Calculated properties

With HSE06 hybrid DFT, we obtain for orthorhombic Al2Te2Se (Imm2) a computed E_g (direct) of 2.70 eV.
Calculations on the β-diniobium nitride(20-21) surface with r2SCAN meta-GGA yield a WF of 3.39 eV.
Calculations on chalcopyrite magnesium germanium phosphide with r2SCAN meta-GGA yield a shear modulus of 35 GPa and a Young modulus of 90 GPa.
With r2SCAN meta-GGA, we obtain for monoclinic CdNaKO2 (C2/c) a crystal density of 4.00 g/cm^3, a formation energy ΔE_cp relative to the most competing phases of 1 meV per atom and a cohesion energy of 3.06 eV/atom.
Calculations on rhombohedral ZnRu5Si4 (R-3m) with r2SCAN meta-GGA yield a magnetic moment per atom of 0.00 μB/atom.
With r2SCAN meta-GGA, we obtain for tetragonal Ga4AuRh5 (P4/mmm) a reaction energy for loss of solid Ga of 1.48 eV per Ga atom.
With r2SCAN meta-GGA, we obtain for tetragonal RhMnLaSi2 (I-4m2) a K_0 of 118 GPa.
With r2SCAN meta-GGA, we obtain for the tetragonal Fe5B3(102) surface (I4/mcm) a surface energy per unit area of 2.56 J/m^2.
Calculations on tetragonal AlMo3V4 (P4/mmm) with r2SCAN meta-GGA yield a shear modulus of 69 GPa and a Young modulus of 187 GPa.
With r2SCAN+U, we obtain for triclinic V2Cu5O10 (P-1) (remark: the magnetic order is undecided) a maximum on-site magnetic moment of 0.70 μ_B, a magnetization of 0.00 T and a FM stabilisation energy against the most favourable competing order of -19 meV per magnetic atom.
With r2SCAN meta-GGA, we obtain for rhombohedral AlGaO3 (R32) a shear modulus of 129 GPa and a Young modulus of 330 GPa.
Calculations on monoclinic VAgTeO5 (P21/c) with r2SCAN+U yield a crystal density of 5.46 g/cm^3 and a formation energy ΔE_cp relative to the most competing phases of -1 meV per atom.